* tetragonal Sr2Au4Al3Sn (#115): r2SCAN σ_abs/V for a small spherical nanoparticle in water at λ = 400–700 nm 25 μm²/μm³, σ_abs/V for a small spherical nanoparticle in water at λ = 700–1350 nm 4.2 μm²/μm³
* orthorhombic Hf2Zn3In (#69): r2SCAN σ_abs/V for a small spherical nanoparticle in water at λ = 400–700 nm 14 μm²/μm³, σ_abs/V for a small spherical nanoparticle in water at λ = 700–1350 nm 5.2 μm²/μm³
* hexagonal MgPdAu6 (#187): r2SCAN σ_abs/V for a small spherical nanoparticle in water at λ = 400–700 nm 25 μm²/μm³, σ_abs/V for a small spherical nanoparticle in water at λ = 700–1350 nm 3.8 μm²/μm³
* BaIrInSn (R3m): r2SCAN σ_abs/V for a small spherical nanoparticle in water at λ = 400–700 nm 26 μm²/μm³, σ_abs/V for a small spherical nanoparticle in water at λ = 700–1350 nm 7.0 μm²/μm³